formula  space group  system  expt.  theory  remark  result
infinite-layer CaCuO₂  -  -  -  r²SCAN+U  -  cell volume per atom 11.7 Å^3/atom
hexagonal Ca₃BiN  P6₃/mmc  -  -  r²SCAN+rVV10  -  formation enthalpy -1.24 eV per atom
monoclinic CdZn₂O₃  Cc  -  -  r2SCAN  -  magnetic moment 0.00 μ_B/atom
monoclinic Sc₅SiSe₅  C2/m  -  -  r2SCAN  -  density 4.44 g/cm³; energy relative to competing phases 0 meV per atom; atomization energy per atom 5.16 eV per atom; N(E_F) 0.23 per eV per atom
In2TeSe  P-6m2  -  -  perturbation theory (r²SCAN)  -  optical dielectric constant (AMSET input) 8.4
monoclinic ordered Mg₀.₂₅Zn₀.₇₅O  Cm  -  -  Boltzmann equation in r²SCAN  -  coherence fraction κ_C/(κ_P + κ_C) at room temperature from r2SCAN BTE calculations 1.00 %; max/min LTC anisotropy at room temperature (DFT-r2SCAN + BTE) 1.21; smallest principal value of the lattice thermal conductivity tensor at room temperature from the Boltzmann transport equation with r²SCAN 26.40 W m-1 K-1; mean relative phonon linewidth at room temperature (BTE, r2SCAN) 0.90 %; average lattice thermal conductivity at room temperature from the Boltzmann transport equation with r2SCAN 28.39 W m-1 K-1; direction-averaged κ_L (r2SCAN, 300 K, 20 nm grains) 7.1 W m-1 K-1
K8As2Te  Immm  -  -  r²SCAN+rVV10  -  density 2.53 g/cm³; energy relative to competing phases 2 meV per atom; atomization energy per atom 2.12 eV per atom
LuVO3  Pnma  -  -  r2SCAN  -  magnetic moment 0.40 μ_B/atom
orthorhombic HfCoGe  Pnma  -  -  r2SCAN  -  density 11.35 g/cm³; energy relative to competing phases -75 meV per atom; atomization energy per atom 5.62 eV per atom; N(E_F) 0.41 per eV per atom
chalcopyrite AgGaSe₂  -  temperature: 300  thermal conductivity 1 W/(m K) (single crystal, along c)  HSE06  -  c-axis κ_l at room temperature obtained by solving the BTE at the HSE06 level 1.17 W m-1 K-1
Fe5Al6  Immm  -  -  r²SCAN, for the best-conducting or the mean polarisation  above a zero of ε1 at 1.74 eV that is too damped to count  lowest plasmon energy (best-conducting or mean polarization) 18.16 eV
FeNbO4  C2/m  -  -  r²SCAN+U  -  formation enthalpy -2.47 eV per atom
hexagonal Ti₅CuGa₃  P6₃/mcm  -  -  r2SCAN  the magnetic order is undecided  magnetic moment 0.00 μ_B/atom
triclinic Cu₂InAlSe₂S₂  P1  -  -  r²SCAN's bands fitted to HSE06's (with spin-orbit coupling)  -  E_g used (HSE06+SOC) 1.75 eV
chalcopyrite ZnGeP2  I-42d  -  -  HSE06 with spin-orbit coupling where it matters, over all directions  -  electron effective mass m* 0.38 m0
TaNiB  Cmcm  -  -  r2SCAN  -  formation enthalpy -0.64 eV per atom
rhombohedral CsTl₄Sb₂  R-3m  -  -  r²SCAN+rVV10  -  cell volume per atom 36.1 Å^3/atom
orthorhombic Ti₆CrRh₅  Cmmm  -  -  r2SCAN  -  magnetic moment 0.00 μ_B/atom
orthorhombic LiSrSb  Pnma  -  -  HSE06  -  computed E_g (direct) 1.18 eV
tetragonal Sc₄Mg₅  I4/mmm  -  -  r2SCAN  -  shear modulus G 25 GPa; E 65 GPa
monoclinic TiW₂O₈  C2/c  -  -  HSE06  -  computed bandgap 3.87 eV
monoclinic PtCrSbO₆  P2₁  gap: own, wavelength: 589, thickness: 50  -  r²SCAN+U  -  computed absorption onset relative to the band gap 0.12 eV; computed E_P at the smallest direct gap 0.01 eV; refractive index at a wavelength of 589 nm 2.71; birefringence value (Δn) at λ = 589 nm 0.083
rhombohedral Ta₂Cr₂C₃  R-3m  -  -  r2SCAN  -  ω_p,mid/ω_p,max (principal values) 1; solar absorptance of a flat surface 40 %; luminous transmittance in daylight (10 nm film) 19 %; quasi-static Q_LSPR (−ε_1/ε_2) at 633 nm 0.26; R(633 nm) 68 %; difference in reflectivity between polarization directions at a wavelength of 633 nm 3 points
MnPdO4  P2/m  -  -  r2SCAN  -  max. atomic moment 2.41 μ_B; magnetisation μ_0M 0.00 T; energy gain of the FM state over the most stable alternative spin configuration -18.7 meV per magnetic atom